Computed values

- Ag5Au2 (C2/m), -2% biaxial strain in the (100) plane: DFT (r2SCAN) cell volume per atom 17.2 Å³ per atom